DFT results

Within r²SCAN+rVV10, tetragonal CdHgMg2S4 (I-42m) is found to have a crystal density of 4.27 g/cm3, an energy relative to competing phases of 44 meV atom⁻¹ and an E_coh of 3.31 eV/atom.
Within r²SCAN+rVV10, monoclinic BaI4Pb (C2/m) is found to have a bulk modulus B0 of 12 GPa.
Within DFT-r2SCAN, MgCdZn2Te4 (I-4) is found to have an average volume per atom of 31 Å³ per atom.
Within DFT-r2SCAN, a monoclinic RuTa6W3(10-2) slab (P21/m) (remark: on (10−2), next to Ta) is found to have a ΔE‡_diss(H2O*, r²SCAN) of 0.33 eV and a TS energy for H2O bond scission calculated with the r2SCAN meta-GGA of -0.54 eV.
Within DFT-HSE06, tetragonal AsKMg (P4/nmm) is found to have a computed Eg (direct) of 1.98 eV and a computed fundamental gap including spin–orbit effects of 1.85 eV.
Within r²SCAN+U+rVV10, a trigonal As2CoO6(11-22) slab (P-31m) is found to have a surface formation energy of 1.4 J m-2.
Within r²SCAN+rVV10, monoclinic potassium tetrafluoroaluminate (P21/m) is found to have an enthalpy of formation of -3.7 eV/atom.
rhombohedral Cs2GeO12Te3 (R-3m) was studied in DFT-r2SCAN, where its enthalpy of formation equals -1.4 eV/atom.
orthorhombic CsMoN2 (Pbcm) was studied in DFT-r2SCAN, where its elongation of the equilibrium crystal shape equals 1.006, its Wulff shape flatness equals 1.02, its dominant facet family's share of the equilibrium crystal shape (ECS) area equals 52 %, its Wulff-shape surface energy Σγ_hkl A_hkl/ΣA_hkl equals 0.58 J m-2, its formation energy of a 5 nm nanoparticle equals -0.487 eV/atom and its Wulff crystal sphericity equals 0.86.
Within DFT-r2SCAN, HoRh (Pm-3m) is found to have a mean energy for a set of vacant lattice sites of 1.65 eV.
Within r²SCAN+rVV10, monoclinic CdMg2Se3 (C2/m) is found to have a G of 42 GPa and a Young's modulus of 105 GPa.
a tetragonal BrGaO3Sr2(100) slab (P4/nmm) (atoms: as cut) was studied in G0W0 from r²SCAN, with the vacuum from r²SCAN, where its G₀W₀ ionisation potential (IP) equals 5.99 eV and its electron affinity χ at the G_0W_0 level equals 1.44 eV.